First-principles data

Ti3SiC, (001) film, about 12 Å thick (on the ordered crystal's own axes), with Hf for the outermost Ti by PBEsol -> density of electronic states g(E) within roughly 0.2 eV on either side of the Fermi level 0.756 states/eV per atom
YCrO4 (space group I41/amd), (110) surface, 7.5 Å film by r²SCAN -> density of electronic states g(E) within roughly 0.2 eV on either side of the Fermi level 0.321 states/eV per atom, spin polarisation in the vicinity of the Fermi level 100 %, largest local spin magnetic moment μ_spin 1.730 μ_B
Ni₂PtGe₄ (101̄1) surface (space group R3̄m), 9.8 Å film by LDA -> density of electronic states g(E) within roughly 0.2 eV on either side of the Fermi level 0.442 states/eV per atom
ZnIr₅Ta₄ (101) surface (space group P4/mmm), 11.4 Å film by PBEsol -> density of electronic states g(E) within roughly 0.2 eV on either side of the Fermi level 0.776 states/eV per atom
NiCo₂Mo (100) surface (space group I4̄m2), 3.5 Å film by PBEsol -> density of electronic states g(E) within roughly 0.2 eV on either side of the Fermi level 1.373 states/eV per atom, spin polarisation in the vicinity of the Fermi level -15.85 %, largest local spin magnetic moment μ_spin 1.327 μ_B
Au₃Yb (space group Pmmn) by PBEsol (remark: doubtful) -> density of electronic states g(E) within roughly 0.2 eV on either side of the Fermi level 2.464 states/eV per atom
AgNiF₂ (space group R3̄m) by HSE06 (remark: doubtful) -> density of electronic states g(E) within roughly 0.2 eV on either side of the Fermi level 0.061 states/eV per atom, spin polarisation in the vicinity of the Fermi level -1.47 %
SnTe₃ (110) surface (space group P4/mmm), 18.9 Å film by HSE06 -> density of electronic states g(E) within roughly 0.2 eV on either side of the Fermi level 0.308 states/eV per atom
Ir₄YGe₆ (001) surface (space group I4̄2m), 8.9 Å film by rev-vdW-DF2 -> density of electronic states g(E) within roughly 0.2 eV on either side of the Fermi level 0.379 states/eV per atom
Ti₂TaSiC₄ (112̄0) surface (space group P3m1), 4.9 Å film by PBEsol -> density of electronic states g(E) within roughly 0.2 eV on either side of the Fermi level 0.215 states/eV per atom
Ba2Ca3Ag2 (space group C2/m) by LDA -> density of electronic states g(E) within roughly 0.2 eV on either side of the Fermi level 0.916 states/eV per atom
Cu₂Hf (112̄0) surface (space group P6/mmm), 12.7 Å film by vdW-DF3-opt2 -> density of electronic states g(E) within roughly 0.2 eV on either side of the Fermi level 0.694 states/eV per atom
Sc3PdNi2 (space group P4/mmm), (110) surface, 9.0 Å film by r2SCAN+rVV10 -> density of electronic states g(E) within roughly 0.2 eV on either side of the Fermi level 0.605 states/eV per atom
rock-salt InSe (space group Fm-3m) by HSE06 -> density of electronic states g(E) within roughly 0.2 eV on either side of the Fermi level 0.455 states/eV per atom, avg. Fermi velocity vF 9.016 10⁵ m/s
InAg₂Se₂S (010) surface (space group Cc), 18.7 Å film by r²SCAN -> density of electronic states g(E) within roughly 0.2 eV on either side of the Fermi level 0.630 states/eV per atom
Ni₃CoFe (100) surface (space group I4mm), 6.1 Å film by PBEsol -> density of electronic states g(E) within roughly 0.2 eV on either side of the Fermi level 1.240 states/eV per atom, spin polarisation in the vicinity of the Fermi level -72.28 %, largest local spin magnetic moment μ_spin 2.882 μ_B
IrBaGe (100) surface (space group P4/nmm), 6.3 Å film by LDA -> density of electronic states g(E) within roughly 0.2 eV on either side of the Fermi level 0.449 states/eV per atom
PbYb (101) surface (space group P4/mmm), 8.3 Å film by r2SCAN+D3(BJ) (remark: doubtful) -> density of electronic states g(E) within roughly 0.2 eV on either side of the Fermi level 0.322 states/eV per atom
TiNb2Si6 (space group C222), (001) surface, 13.1 Å film by r²SCAN -> density of electronic states g(E) within roughly 0.2 eV on either side of the Fermi level 0.567 states/eV per atom
NbCo5 (space group Cmmm) by SCAN+rVV10 -> density of electronic states g(E) within roughly 0.2 eV on either side of the Fermi level 0.480 states/eV per atom, spin polarisation in the vicinity of the Fermi level -44.95 %, largest local spin magnetic moment μ_spin 1.695 μ_B
ordered Zr₀.₅Ti₁.₅VC₃ (100) surface (space group C2/m), 13.7 Å film by r2SCAN+D3(BJ)-ATM+SOC -> density of electronic states g(E) within roughly 0.2 eV on either side of the Fermi level 0.387 states/eV per atom
WMo2Ge4Si2 (space group Fmm2), (110) surface, 8.0 Å film by PBEsol -> density of electronic states g(E) within roughly 0.2 eV on either side of the Fermi level 0.508 states/eV per atom
PdYMg (space group P6̄2m) by GAM -> density of electronic states g(E) within roughly 0.2 eV on either side of the Fermi level 0.826 states/eV per atom
CrB-type TaB (100) surface, 9.8 Å film by PBEsol -> density of electronic states g(E) within roughly 0.2 eV on either side of the Fermi level 0.518 states/eV per atom